At the r2SCAN+rVV10 level, Ir$_2$RbB$_2$ (space group I4/mmm) shows a density ρ of 8.61 g/cc, a decomposition energy (negative if stable) of -48 meV/atom, an energy of cohesion of 5.99 eV/atom and a DOS(E$_F$) of 0.24 per eV per atom. According to r2SCAN+U, AlBe$_4$CuO$_6$ (space group R-3m) has a density ρ of 3.94 g/cc and a decomposition energy (negative if stable) of 6 meV/atom. According to DFT (r2SCAN), MoTaTi$_2$C$_4$ (space group P6$_3$/mmc) has a density ρ of 8.42 g/cc, a decomposition energy (negative if stable) of 22 meV/atom, an energy of cohesion of 7.42 eV/atom and a DOS(E$_F$) of 0.26 per eV per atom. At the r2SCAN+rVV10 level, W$_{10}$Se$_{19}$ (space group Imm2) shows a density ρ of 8.97 g/cc, a decomposition energy (negative if stable) of 68 meV/atom and an energy of cohesion of 5.20 eV/atom.